Simulation summary

According to TASK, an O vacancy near the interface of SiO2 on 4H-SiC(1-100) (1.2 Å into the amorphous SiO2 from interface 2, at a site bonded to 2 Si) (remark: one site in one model; a metastable level in HSE06; the defect moves or rebonds away from this site; the same calculation in HSE06 missed its lab check) has a Fermi level above the 4H-SiC VBM at which charge states 0 and -1 have equal formation energy of 2.15 eV and a Fermi level above the 4H-SiC VBM at which charge states -1 and -2 have equal formation energy of 2.00 eV.